DFT results

Within PBEsol, NiCo4Ge2 (R-3m, #166) (biaxially strained by -0.75% in the (0001) plane) is found to have a density of states within about 0.2 eV of the Fermi level of 1.023 states/eV per atom, a spin polarisation near the Fermi level of -28.85 %, a largest spin moment on one atom of 0.580 μB, an energy relative to the unstrained cell of 1.838 meV/atom and a mean in-plane stress, positive in tension of -3.388 GPa.
Within LDA, ZnRhSi2 (P4/nmm, #129) (uniaxial [010] strain of +3%) is found to have a density of states within about 0.2 eV of the Fermi level of 0.295 states/eV per atom, an energy relative to the unstrained cell of 4.302 meV/atom and a uniaxial stress, positive in tension of 2.631 GPa.
Within HLE17, FeWS2Se2 (C2/m, #12) is found to have a density of states within about 0.2 eV of the Fermi level of 0.569 states/eV per atom, a spin polarisation near the Fermi level of -3.87 % and a largest spin moment on one atom of 3.151 μB.
Within r²SCAN-L, Mg3TiRh4 (P4/mmm) (+2.4% uniaxial strain along [001]) is found to have a density of states within about 0.2 eV of the Fermi level of 0.393 states/eV per atom and a uniaxial stress, positive in tension of 2.986 GPa.
Within r²SCAN+rVV10, hcp Fe (P63/mmc) (+3% uniaxial strain along [1-100]) is found to have a density of states within about 0.2 eV of the Fermi level of 1.151 states/eV per atom, a mean Fermi velocity of 3.694 10⁵ m/s, an energy relative to the unstrained cell of 13.58 meV/atom and a uniaxial stress, positive in tension of 14.47 GPa.
NpPt (Cmcm, #63) (biaxially strained by +1% in the (001) plane) was studied in optB88-vdW, where its density of states within about 0.2 eV of the Fermi level equals 3.413 states/eV per atom, its mean Fermi velocity equals 1.156 10⁵ m/s, its spin polarisation near the Fermi level equals 81.74 % and its largest spin moment on one atom equals 3.664 μB.
Within TM, MgPtNiIn (F-43m) (at 4 GPa) is found to have a density of states within about 0.2 eV of the Fermi level of 0.505 states/eV per atom and a mean Fermi velocity of 6.711 10⁵ m/s.
FeRhPdMn (I-4m2) (at 6 GPa) was studied in PBEsol, where its density of states within about 0.2 eV of the Fermi level equals 0.768 states/eV per atom, its mean Fermi velocity equals 3.025 10⁵ m/s, its largest spin moment on one atom equals 3.167 μB and its spin polarisation near the Fermi level equals 36.15 %.
Sr4Sn3Si (Pmm2) was studied in optPBE-vdW, where its density of states within about 0.2 eV of the Fermi level equals 0.423 states/eV per atom.
Within r²SCAN, MnNi5P (P4/mmm, #123) is found to have a density of states within about 0.2 eV of the Fermi level of 0.508 states/eV per atom, a spin polarisation near the Fermi level of 12.57 % and a largest spin moment on one atom of 3.711 μB.
Within LDA, MnP-type MoAs (Pnma) is found to have a density of states within about 0.2 eV of the Fermi level of 0.610 states/eV per atom.
Within PBEsol, Ag5Al4 (P-1, #2) (uniaxial strain ∥ [001]: +1.5%, transverse dimensions constant) is found to have a density of states within about 0.2 eV of the Fermi level of 0.220 states/eV per atom, an energy relative to the unstrained cell of 1.993 meV/atom and a uniaxial stress, positive in tension of 2.681 GPa.
AgCu2I4 (P-42m, #111) (biaxially strained by -1% in the (110) plane) was studied in vdW-DF3-opt2, where its density of states within about 0.2 eV of the Fermi level equals 0.759 states/eV per atom.
Within LDA, infinite-layer SrCuO2 (P4/mmm) (-3.6% biaxial strain in the (100) plane) is found to have a density of states within about 0.2 eV of the Fermi level of 0.178 states/eV per atom, a mean Fermi velocity of 6.658 10⁵ m/s, an energy relative to the unstrained cell of 28.79 meV/atom and a mean in-plane stress, positive in tension of -10.78 GPa.
Within v2-sregTM, C40 TiSi2 (P6222, #180) (uniaxial [1-100] strain of +1%) is found to have a density of states within about 0.2 eV of the Fermi level of 0.394 states/eV per atom.
Co5Ni3Pt2 (Amm2, #38) (shear strain of +2.25% between the [010] and [001] directions) was studied in HSE06, where its density of states within about 0.2 eV of the Fermi level equals 0.298 states/eV per atom, its spin polarisation near the Fermi level equals -27.84 % and its largest spin moment on one atom equals 2.260 μB.
Ti4AlSiC2 (P-6m2) was studied in LDA, where its density of states within about 0.2 eV of the Fermi level equals 0.367 states/eV per atom.
Within r²SCAN, CoPt3Mn4 (C2/m, #12) (remark: not the ground state) is found to have a density of states within about 0.2 eV of the Fermi level of 0.634 states/eV per atom, a spin polarisation near the Fermi level of -49.06 % and a largest spin moment on one atom of 3.919 μB.
Within PBEsol, TaRu2 (P6422, #181) (under an applied pressure of 4 GPa) is found to have a density of states within about 0.2 eV of the Fermi level of 1.155 states/eV per atom.
Within vdW-DF2, VMn2Si (P4/mmm, #123) (biaxially strained by -1.5% in the (001) plane) is found to have a density of states within about 0.2 eV of the Fermi level of 0.813 states/eV per atom, a mean Fermi velocity of 2.264 10⁵ m/s, a spin polarisation near the Fermi level of -63.80 %, a largest spin moment on one atom of 0.586 μB, a magnetocrystalline anisotropy (positive for an easy axis) of 0.009 meV/atom and a magnetocrystalline anisotropy per volume (positive for an easy axis) of 0.125 MJ/m³.
Within r²SCAN, Ru2RhCo4Ni (P4/mmm) is found to have a density of states within about 0.2 eV of the Fermi level of 0.922 states/eV per atom, a spin polarisation near the Fermi level of -43.45 % and a largest spin moment on one atom of 2.115 μB.
Mn6Cu2In (Immm) was studied in HSE06 (remark: not the ground state; doubtful), where its density of states within about 0.2 eV of the Fermi level equals 0.312 states/eV per atom.
Ta2NbSiC4 (P3m1, #156) was studied in r²SCAN, where its density of states within about 0.2 eV of the Fermi level equals 0.316 states/eV per atom, its shear modulus (Hill average) equals 85.67 GPa, its Young's modulus (Hill average) equals 226.6 GPa, its elastic constant C11 equals 353.6 GPa, its elastic constant C12 equals 131.3 GPa and its elastic constant C13 equals 152.5 GPa.
Sr2CoGe (R3m, #160) (uniaxial strain ∥ [0001]: +2%, transverse dimensions constant) was studied in r²SCAN+rVV10, where its density of states within about 0.2 eV of the Fermi level equals 0.987 states/eV per atom, its energy relative to the unstrained cell equals 1.664 meV/atom and its uniaxial stress, positive in tension equals 0.874 GPa.